SiC (F-43m), Sb on Si's site at the extrinsic stacking fault on (111), charge +1 by r²SCAN (remark: not checked against measurements) => dopant segregation energy at the site closest to the fault plane, taken from the side of the polar fault with the lower dopant energy, negative values meaning segregation is favored 0.163 eV, dopant segregation energy at the most favorable site near the fault, taken from the side of the polar fault with the lower dopant energy, negative values meaning segregation is favored 0.030 eV
gallium nitride (GaN) (P6$_3$mc), P on N's site at the I2 stacking fault on (0001), net charge 0 e by HSE06 on r2SCAN geometries (remark: not checked against measurements) => segregation energy at the site closest to the fault plane (negative = bound) -0.111 eV